Calculated properties

formula  system  method  remark  result
Cl on O's site in a stack of orthorhombic Hf0.5Zr0.5O2 between W(001) electrodes with 6.0 more O per nm²  1.5 Å from the electrode's outer plane at interface 1, at a site bonded to 1 W + 2 Zr, 7.5×10¹³ per cm²  HSE06  one site in one model; the defect moves or rebonds away from this site  number of electrons the electrode gains from the defect, from Bader analysis 0.45; charge state of the Cl atom by Bader charge partitioning -0.72 e
interstitial O in a stack with an a-HfO2 dielectric, TiN(001) top and bottom electrodes and 5.2 extra O per nm²  1.8 angstrom from the electrode's outer atomic plane at interface no. 2, 8.6×10¹³ per square centimetre  LAK  one site in one model; the defect moves or rebonds away from this site  number of electrons the electrode gains from the defect, from Bader analysis -0.94; charge state of the O atom by Bader charge partitioning -1.24 e